{"formula": "monoclinic Sc2Zr4In3", "sg": "C2/m", "xc": "r2SCAN", "density of states at the Fermi level [per eV per atom]": 0.70}
{"formula": "tetragonal AgAu2In2", "sg": "P4/mbm", "xc": "r2SCAN", "density of states at the Fermi level [per eV per atom]": 0.30}
{"formula": "monoclinic Au3Bi2Sb2", "sg": "C2/m", "xc": "r2SCAN+rVV10", "density of states at the Fermi level [per eV per atom]": 0.38}
{"formula": "BaSr3Mg2", "sg": "P4mm", "xc": "r2SCAN", "density of states at the Fermi level [per eV per atom]": 0.94}
{"formula": "monoclinic CoRuSe4", "sg": "P2_1/c", "xc": "r2SCAN", "density of states at the Fermi level [per eV per atom]": 0.25}
{"formula": "YIr3B4", "sg": "P63/m", "xc": "r2SCAN", "density of states at the Fermi level [per eV per atom]": 0.11}
{"formula": "tetragonal Y2Rh5Zn2In", "sg": "P4/mbm", "xc": "r2SCAN", "density of states at the Fermi level [per eV per atom]": 0.56}
{"formula": "monoclinic MnTeSe4", "sg": "C2/m", "xc": "r2SCAN+rVV10", "density of states at the Fermi level [per eV per atom]": 0.24}
{"formula": "monoclinic PdPt10In6", "sg": "C2/m", "xc": "r2SCAN", "density of states at the Fermi level [per eV per atom]": 0.31}
{"formula": "orthorhombic La3MgN", "sg": "Cmmm", "xc": "r2SCAN+rVV10", "density of states at the Fermi level [per eV per atom]": 0.82}
{"formula": "monoclinic Ca2Mn2Si2C", "sg": "C2/m", "xc": "r2SCAN", "density of states at the Fermi level [per eV per atom]": 0.19}
{"formula": "orthorhombic Nb6Rh5Ir", "sg": "Immm", "xc": "r2SCAN", "density of states at the Fermi level [per eV per atom]": 0.79}